DFT results

Compound & Theory & Remark & std. dev. of ΔE$_{r}$ per H over sites, vacancy filled from H$_{2}$ gas, charge 0 when empty and +1 when filled, Fermi level at the conduction band minimum [eV] & std. dev. of ΔE$_{r}$ per H over sites, vacancy filled from H$_{2}$ gas, charge +2 when empty and +1 when filled, Fermi level at the conduction band minimum [eV] \\
\hline
O vacancy capturing one H in amorphous In-Nb-O (In:Nb = 5:1) & HSE06 (relaxed in HSE06) & a learned potential made the glass; not checked against measurements & 0.38 & 0.25 \\
O vacancy capturing one H in amorphous In-Hf-O (In:Hf = 5:1) & HISS & a learned potential made the glass; not checked against measurements & 0.44 & 0.61 \\